DFT results

W2Sc2BC2 (space group P1) ((001) biaxial strain, ε = -1.6%) was studied in r²SCAN, where its longest C bond length in the first coordination shell equals 2.366 angstrom and its strain along the (001) plane normal equals 0.738 %.

C52H32N6 (space group P-1) (at 0.5 GPa) was studied in HSE06+D3, where its longest C bond length in the first coordination shell equals 1.475 angstrom and its volume change equals -3.930 %.

Within HSE06+D3, C6FI2N3O6 (space group C2) is found to have a longest C bond length in the first coordination shell of 1.476 angstrom.

Within HSE06+D3, C2Cl4N3P (space group Cmcm) ((010) biaxial strain, ε = +1.5%) is found to have a longest C bond length in the first coordination shell of 1.332 angstrom and a strain along the (010) plane normal of -0.979 %.

C10H12O8 (space group P-1) (under 1.5 GPa pressure) was studied in r2SCAN+D3(BJ), where its longest C bond length in the first coordination shell equals 1.494 angstrom and its volume change equals -8.492 %.

Within HSE06+D3, C6H12 (space group P2_1/c) (under 1 GPa pressure) is found to have a longest C bond length in the first coordination shell of 1.096 angstrom and a volume change of -7.781 %.

Within r2SCAN+D3(BJ), C14H16Cu2N8S4 (space group P-1) (under 1.5 GPa pressure) is found to have a longest C bond length in the first coordination shell of 1.436 angstrom and a volume change of -7.798 %.

C6H14N4O6 (space group P21/c) (+3% biaxial strain in the (100) plane) was studied in HSE06+D3, where its longest C bond length in the first coordination shell equals 1.339 angstrom and its strain along the (100) plane normal equals -3.661 %.

Within HSE06+D3, C20H14N2 (space group P-1) (under 1 GPa pressure) is found to have a longest C bond length in the first coordination shell of 1.427 angstrom and a volume change of -5.874 %.

Within r²SCAN, Mo4Ta2C3 (space group C2/m) ((001) biaxial strain, ε = -0.8%) is found to have a longest C bond length in the first coordination shell of 2.160 angstrom and a strain along the (001) plane normal of 0.668 %.

C18H10Cl2N2O4 (space group P21/c) was studied in r2SCAN+D3(BJ), where its longest C bond length in the first coordination shell equals 1.532 angstrom.

C12H12N2Te2 (space group P-1) was studied in r2SCAN+D3(BJ), where its longest C bond length in the first coordination shell equals 1.492 angstrom.